Computed values

We ran r2SCAN+rVV10 on the etch step (*Ge)(*GeH)GeH2 + H(g) → (*GeH)GeH3 + *Ge• (H• breaking the Ge-Ge back bond; once the site has reacted with 1 H2) on Ge(110) with one H bonded to every outermost Ge atom (surface unit cell of 1.36 nm²) (remark: not checked against measurements) and found that its product energy with respect to the separated reactants is -1.46 eV.
When an O atom (bonded to 1 In and 2 Zn; 2.91 Å from the defect) at an O vacancy with one H 2.9 Å away (charge -1; as H on metal; the missing O was bonded to 1 Ga and 3 Zn; the metals nearest to the vacant site are Zn at 1.7 Å, Ga at 1.7 Å, Zn at 1.7 Å, Zn at 2.6 Å and Zn at 2.9 Å) in amorphous In-Ga-Zn-O (In:Ga:Zn = 1:3:6) is calculated with r2SCAN meta-GGA (remark: not checked against measurements; a learned potential made the glass; metals trap two of the electrons, and in HSE06 such forms are almost never as stable as charge +1; without the cell's charged background, about 0.2 eV higher per unit of positive charge; with the core hole its sign may differ), the initial-state chemical shift of the O 1s binding energy from its mean in the defect-free film is -0.47 eV and the O 1s binding energy shift in the initial-state approximation, relative to the same atom without the defect is -0.24 eV.